Computed values

tetragonal WSi₂(001) (I4/mmm), outer planes as cut: Si/Si/W/Si at depths of 0.0/1.3/2.6/3.9 Å, axes: 3.2 × 3.2 × 7.9 Å; optB88-vdW//rev-vdW-DF2 (remark: not checked against measurements); work function Φ: 5.31 eV [observed: WSi2 (I4/mmm): work function = 4.7 eV (300 K)]